Simulation summary

lithium magnesium arsenide LiMgAs (space group F-43m); PBEsol+D3; E_form -0.8 eV atom⁻¹
Mo₂SiP (space group P-6m2); DFT (PBEsol); E_form -0.6 eV atom⁻¹
hafnium vanadium boride HfVB₂ (space group P4/mmm); r2SCAN meta-GGA; E_form -0.3 eV atom⁻¹
yttrium indium copper oxide YIn₂Cu₃O₆ (space group C2/m); DFT (PBEsol); E_form -1.6 eV atom⁻¹